Zr on W's site in free-standing monolayer 2H-WTe2
functional: rev-vdW-DF2
remark: such values missed their lab check
transition level above valence band (0/-1): 0.40 eV
transition level below conduction band (0/-1): 0.70 eV
transition level relative to the vacuum level (0/-1): -4.50 eV
transition level above valence band (-1/-2): 1.07 eV
transition level below conduction band (-1/-2): 0.03 eV
transition level relative to the vacuum level (-1/-2): -3.83 eV

monoclinic zirconium dioxide, point defect P_O, Wyckoff position 4e, coordinated by 3 Zr and 1 O at an average distance of 2.21 Å
functional: G0W0 from r2SCAN + r2SCAN relaxation energies
remark: an unsure finite-size correction; the host's gap may be too narrow; not converged with the cell's size; not checked against measurements
transition level above valence band (+5/+3): 2.65 eV